{"compound": "cubic LiLa2Mg3", "space_group": "P4332", "method": "r2SCAN meta-GGA", "cell volume per atom [Å³/atom]": 27.9}
{"compound": "GeF2(NMe2)2, 200 °C", "method": "Our DFT code (PBE-D3)", "reaction energy ΔE on oxide [eV]": -0.23, "log₁₀(selectivity for oxide)": 2.52, "log₁₀ of the exposure P·t required to coat the hole, in Pa·s": 1.67, "log10 of the fractional coverage of the slower surface": -1.67}
{"compound": "LiSrBr2Cl", "space_group": "Pnma", "method": "DD-r2SCANH with spin-orbit coupling", "DD-r2SCANH minimum direct gap minus fundamental gap [eV]": 0.00}
{"compound": "GaInP2 on Ga4PAs3 (ε = +2.1%) with cation-first stacking", "method": "VASP (LAK)", "remark": "positive if it keeps its carrier in the second material", "valence-band offset ΔEv [eV]": 0.296, "ΔECB [eV]": 0.109}
{"compound": "monoclinic BaSiAs2", "space_group": "C2/m", "method": "r2SCAN meta-GGA", "mass density [g/cm^3]": 4.63, "crystal binding energy relative to isolated atoms [eV/atom]": 3.89}
{"compound": "rhombohedral AcThN2", "space_group": "R-3m", "method": "r2SCAN meta-GGA", "mass density [g/cm^3]": 10.67, "crystal binding energy relative to isolated atoms [eV/atom]": 6.33, "electronic density of states at the Fermi level N(EF) [per eV per atom]": 0.32}
{"compound": "H2N-Si-CH2-Si-OH dimer configuration (strain ε = +0.5%)", "method": "VASP (PBE, half hole)", "N 1s core-level shift [eV]": 0.56}
{"compound": "Al3BC3", "space_group": "P63/mmc", "system": "(10-10) surface", "method": "r2SCAN meta-GGA", "semilocal IP [eV]": 4.82, "electron affinity (semilocal DFT) [eV]": 2.68}